DFT results

Crystal	Symmetry	Case	Theory	Remark	Ionization energy [eV]
K2ZrTe3	P21/m	(101) surface	r2SCAN	-	4.45
(0 0 1)-oriented CoAlO₃ surface	P2₁/m, #11	treated as non-magnetic	r2SCAN+U+rVV10	-	7.09
Y8Sc7InO24	P-1	(021) surface	r2SCAN	-	6.41
Li2PbO3	C2/c	(131) surface	r2SCAN	-	5.94
(011̄5)-oriented α-Bi₂Se₃ surface	-	-	r2SCAN+D4	-	4.95
CsSmCdSe3	Cmcm	(010) surface	r2SCAN+rVV10	4f levels left out	3.28
(1 1 1̄)-oriented HgO₂ surface	C2/m, #12	-	r2SCAN	-	5.14
BS	P63/mmc	(0001) surface	r2SCAN+rVV10	-	5.81